Calculated properties

harmonic transition-state theory on optB88-vdW//rev-vdW-DF2 run on the reaction COOH* → CO2* + H* on Rh(100) (remark: the same calculation in rev-vdW-DF2 missed its lab check on barriers) finished: log10 of the forward rate constant in s⁻¹ at 200 °C = 4.7, log10 of the forward rate constant in s⁻¹ at 300 °C = 6.3, log10 of the forward rate constant in s⁻¹ at 400 °C = 7.5, common logarithm of the rate constant of the back reaction in s⁻¹ per site, at 300 °C and unit coverages = 5.7